Computed values

crystal; symmetry; case; functional; remark; result
amorphous oxide with a metal composition of In:Ga:Zn = 3:2:1; -; "H atom (of a hydroxyl; nearest O at 0.984 and 1.76 Å; its O has In at 2.04 Å (which has 5 O), In at 2.16 Å (6 O)) at interstitial H (charge -1; as a hydroxyl; nearest metals In at 2.6 Å, In at 2.7 Å, In at 2.9 Å, In at 2.9 Å and Ga at 3.2 Å)"; LAK on r²SCAN geometries; "such values missed their lab check, which had only other elements; a learned potential made the glass; it may ionize in a larger cell; metals trap two of the electrons, and in HSE06 such forms are almost never as stable as charge +1"; "²H QCC (C_Q) 0.230 MHz; quadrupole asymmetry parameter η 0.09"
HfO2; Pca21; N on O's site next to Ti on Hf's site, in its lowest form at each charge; hybrid DFT (HSE06); not checked against measurements; "ΔE_form at ε_vol = -1.5% (hydrostatic), q = -1, EF at VBM -32 meV; ΔE_form at ε_vol = +1.5% (hydrostatic), q = -1, EF at VBM 15 meV; E_form(ε_biax = -2%) − E_form(ε_biax = 0), (001) plane, q = -1, EF = EV -150 meV; E_form(ε_biax = +2%) − E_form(ε_biax = 0), (001) plane, q = -1, EF = EV -7 meV; change in defect formation energy at -1% strain under uniaxial stress along [100], charge state -1, Fermi level at the VBM -22 meV; change in defect formation energy at +1% strain under uniaxial stress along [100], charge state -1, Fermi level at the VBM 7 meV"
Si(100)-2×1 slab with one NH2 on every dimer atom on one side of the row and one H on every dimer atom on the other; -; reaction N-H* + ZrCl4 → N-ZrCl3* + HCl (first ligand exchange), computational cell spanning 1.18 nm^2; RPBE//r²SCAN+rVV10; not checked against measurements; "reactant adsorption energy (negative if bound) -0.25 eV; net energy change from isolated reactants to isolated products 0.70 eV; final-state energy with the by-product desorbed, referenced to the isolated reactants (best site found) 0.95 eV; net energy change for adsorption plus surface reaction, starting from separated reactants and excluding product desorption 0.51 eV; energy cost of releasing the product molecule from the surface into the gas phase 0.18 eV"
wurtzite GaN doped with 16.7% Lu on the cation sites; -; (0001) film, εxx = εyy = -2%, single SQS cell (Ga40Lu8N48); DFT (r2SCAN); not checked against measurements; vL along c at constant D 6.92 km s⁻¹
prereaction complex for the ligand exchange NbI5(g) + AlH(CH3)2(g) → NbHI4(g) + Al(CH3)2I(g); -; S = 0; ωB97X-D3(BJ); -; "r(Al–I) for the bond made in the reaction 2.84 Å; Mayer bond order of the new Al–I bond made by the reaction 0.34"
polar orthorhombic (Pca21) HfO2 with Ce on 6.25% of the cation sites; -; (111) film at +1% biaxial strain, one quasi-random Hf30Ce2O64 cell, uniform polarization reversal through the tetragonal structure; HSE06 on r²SCAN+rVV10 geometries; -; calculated bandgap (at the transition state) 4.2 eV
gaseous Fe(acac); -; name: (acetylacetonato)iron; B2GP-PLYP-D3(BJ)//ωB97X-D3(BJ); a ground state's spin is unsure; electronic energy gap (quartet minus sextet) 0.45 eV
amorphous InGaZnO4 (cooled at 3 K/ps); -; Zn atom (bonded to 4 O at 1.90 to 2.17 Å), defect-free, quenched sample 5; LAK on r²SCAN geometries; "such values missed their lab check; a learned potential made the glass"; C_Q(⁶⁷Zn) 27.7 MHz